Computed values

When Sc₄CS₅ (space group P1̄, No. 2) is calculated with DFT-r2SCAN, the net magnetic moment is 0.00 μB/atom.
When FeMoF6 (space group Imma) is calculated with r2SCAN+U, the computed band gap is 1.22 eV.